Crystal & Space group & observed & Theory & Density [g/cm³] & Energy above competing phases [meV/atom] & Cohesive energy [eV/atom] & States at Fermi level [per eV per atom] \\
\hline
VAl10 intermetallic & Fd-3m, cubic & density = 2.79 g/cm³ (pycnometric) & DFT-r2SCAN & 2.89 & 25 & 3.79 & 0.40 \\